Calculated properties

1. yttrium tantalum niobium germanide (Y2TaNb3Ge4) in C222, orthorhombic: PET-OMAD-S (machine-learned potential) volume 19 Å³ per atom
2. barium gold arsenide (BaAu4As2) in C2/m, monoclinic, (010) slab, 13.2 Å film: r2SCAN CBM depth below vacuum 4.0 eV
3. intermetallic Sc2HfCu, (110) slab, about 9 Å thick (on the ordered crystal's own axes): PBEsol density of states N(E) averaged over approximately EF ± 0.2 eV 1.192 states/eV per atom
4. sodium cadmium arsenide (NaCdAs) in Pnma, orthorhombic, (001) slab, 16.0 Å film: HSE06 (remark: doubtful: it includes the strain energy of another functional's geometry) γ_surf 0.5 J m-2
5. nickel cobalt oxide (NiCo2O4) in I41/amd, tetragonal, Au substituting for Ni (Au_Ni), 1 in 4: vdW-DF (remark: doubtful: it includes the strain energy of another functional's geometry) energy of substitution 2.8 eV
6. thallium fluoride (TlF) in Pbcm, orthorhombic, free-standing 2D crystal, 2 layers: rev-vdW-DF2 cleavage energy Ecl 0.2 J m-2
7. intermetallic Nb5Pd2 in I4/mmm, tetragonal, (100) slab, 8.2 Å film: rev-vdW-DF2 (remark: doubtful: it includes the strain energy of another functional's geometry) γ_surf 2.6 J m-2
8. intermetallic Ru3Co3Ni2Al4 in P2/m, monoclinic, Pd substituting for Co (Pd_Co) (8-fold site), 16.7% Pd: PBEsol density of states N(E) averaged over approximately EF ± 0.4 eV 0.968 states/eV per atom, spin polarisation near the Fermi level -8.08 %, max. atomic spin moment ms 0.807 μ_B
9. tetragonal SiS2 in I-42d, tetragonal, Fe substituting for Si (Fe_Si), 12.5% Fe: PBEsol net μ_spin per cell 4 μ_B, max. atomic spin moment ms 2.747 μ_B
10. tin mercury sulfide (SnHgS2) in P3m1, trigonal, Br substituting for S (Br_S) (site 1 of 2), 1 in 18: HSE06 (remark: doubtful: it relaxed to a cell whose proportions differ from the given one's by over 8%) energy of substitution 0.4 eV
11. LaIrAuAl5 in Imm2, neutral Au vacancy, 32-atom cell: OFR2 density of states N(E) averaged over approximately EF ± 0.4 eV 0.370 states/eV per atom
12. Tl2Pt2O7 pyrochlore, Ge substituting for Tl (Ge_Tl), 1 in 8: HSE06 theoretical max. energy gap near EF 1.555 eV, theoretical highest occupied to lowest unoccupied eigenvalue gap 0.000 eV
13. β-NaFeO2-type ZnGeN2, W substituting for Ge (W_Ge), 1 in 8: TPSS theoretical max. energy gap near EF 1.960 eV, theoretical highest occupied to lowest unoccupied eigenvalue gap 0.000 eV; vs observed: undoped ZnGeN2 (orthorhombic, Pna21): band gap 3.3 eV
14. Ca5Ir3O12 in P-62m: PBEsol+SOC density of states N(E) averaged over approximately EF ± 0.4 eV 0.403 states/eV per atom
15. intermetallic Ti2TaMo6 in C2/m, monoclinic, (100) slab, 7.7 Å film: rev-vdW-DF2 (remark: doubtful: it includes the strain energy of another functional's geometry) γ_surf 3.1 J m-2
16. Bi4Te3SeS2 in Cm, monoclinic: LDA (remark: doubtful: the gap is so narrow that the bands may be inverted) me* 0.10 m_0